DFT results

We ran r²SCAN on F-43m CdTe containing 9.0×10²⁰ cm⁻³ of Na_Cd defects (6.25% of Cd sites) (periodic dopant array, charge state q = 0, cell fixed to the undoped r2SCAN+rVV10 lattice, no SOC) (remark: not checked against measurements) and found that its free holes per dopant is 1.